Computed values

Calculations on In2CO (R-3m) with DFT-HSE06 yield a computed bandgap of 0.00 eV. With PET-OMat-S (machine-learned potential), we obtain for Hf2CrIn (P4/mmm) (uniaxial strain ∥ [100]: +2.4%, transverse dimensions constant) a minimum optical phonon frequency ω_min at the Γ point (imaginary modes negative) of 71.67 cm⁻¹. With HSE06+D3(BJ), we obtain for WHf3S8 (P-6m2) an enthalpy of formation of -1.41 eV atom⁻¹. With DFT-r2SCAN, we obtain for CaHfSb (P4/nmm) a volume per atom of 26.2 Å³/atom. With DFT-r2SCAN, we obtain for Al3B2As5 (Imm2) ((100) biaxial strain, ε∥ = +3%, ε⊥ = 0) a computed minimum vertical band gap of 1.175 eV. With rVV10, we obtain for SnPtS3Se (Cm) an enthalpy of formation of -0.44 eV atom⁻¹. Calculations on InAl2N3 (Cmc2_1) with HISS yield a computed minimum vertical band gap of 4.329 eV. With SCAN+rVV10, we obtain for ZnHgTi2O6 (R3) (+1.2% [0001] uniaxial strain) a computed bandgap of 2.73 eV. With OFR2, we obtain for Pb3SnSeTe3 (P4/mmm) an enthalpy of formation of -0.44 eV atom⁻¹. Calculations on Cd4MgS4Se (R3m) with PET-OMAD-S (machine-learned potential) yield a volume per atom of 24.9 Å³/atom. With r²SCAN+D3(BJ), we obtain for Li2LaAlO4 (I-42m) (+0.8% biaxial strain in the (110) plane) a computed minimum vertical band gap of 5.485 eV. With TASK, we obtain for Na2Rh (Fm-3m) (at 4 GPa) (remark: doubtful: the run may have ended in a false, metastable or unconverged electronic or spin state) a magnetic moment per atom of 0.10 Bohr magnetons per atom.